compound, case, method, remark, result
single Ru impurity in organosilicate low-k glass (SiCOH) with one methyl group for each three Si, "+1 charge state, Fermi level at the middle of the gap, averaged over supercells using the most stable site in each", DFT (r2SCAN), not checked against measurements; the glass is a bond-switching model, solution energy (against bulk Ru) 4.88 eV; solution energy (against a free Ru atom) -1.39 eV
one Sb atom on free-standing monolayer 1H-MoTe2 with O in place of one Te of the upper face, -, HSE06+rVV10 on r²SCAN+rVV10 geometries, not checked against measurements; assumes that the spin changes freely, barrier to pass through the sheet from where it lands (from above) 1.80 eV; barrier to pass through the sheet from where it lands (from below) 1.61 eV